BaCu3O4 in Cmmm / r2SCAN / magnitude of the O quadrupole coupling constant: 4.79 MHz / maximum oxygen nuclear quadrupole resonance (NQR) frequency: 1.30 MHz
CsMgAlH6 in Imma / r2SCAN / magnitude of the Mg quadrupole coupling constant: 6.32 MHz / maximum magnesium nuclear quadrupole resonance (NQR) frequency: 1.89 MHz / aluminum electric field gradient (V_zz): 1.84 ×10²¹ V/m² / asymmetry parameter of the electric field gradient at Al: 0.01 / magnitude of the Al quadrupole coupling constant: 6.53 MHz / maximum aluminum nuclear quadrupole resonance (NQR) frequency: 1.96 MHz
ZnVO(AsO4) in Pnma / r2SCAN / magnitude of the V quadrupole coupling constant: 10.9 MHz / maximum vanadium nuclear quadrupole resonance (NQR) frequency: 2.33 MHz / arsenic electric field gradient (V_zz): -7.49 ×10²¹ V/m² / asymmetry parameter of the electric field gradient at As: 0.37 / magnitude of the As quadrupole coupling constant: 56.3 MHz / maximum arsenic nuclear quadrupole resonance (NQR) frequency: 28.8 MHz
Ca2Pd2In in #65 / r2SCAN / magnitude of the Pd quadrupole coupling constant: 139 MHz / maximum palladium nuclear quadrupole resonance (NQR) frequency: 38.2 MHz / indium electric field gradient (V_zz): -20.7 ×10²¹ V/m² / asymmetry parameter of the electric field gradient at In: 0.05 / magnitude of the In quadrupole coupling constant: 387 MHz / maximum indium nuclear quadrupole resonance (NQR) frequency: 64.4 MHz